Computed values

| compound | case | functional | remark | shortest interfacial Si–Ru bond, adsorbate Si to surface Ru [Å] | shortest interfacial H–Ru bond, adsorbate H to surface Ru [Å] | iodine–silicon bond length in the adsorbate [Å] | silicon–hydrogen bond length in the adsorbate [Å] |
|---|---|---|---|---|---|---|---|
| SiH2I2 adsorbed on Ru/Si-terminated CsCl-type RuSi(110) precovered with 6.2 CO per nm² | cell cross-section 0.97 nm^2 | rev-vdW-DF2 | it may split as it lands | 2.46 | 1.70 | 2.48 | 1.74 |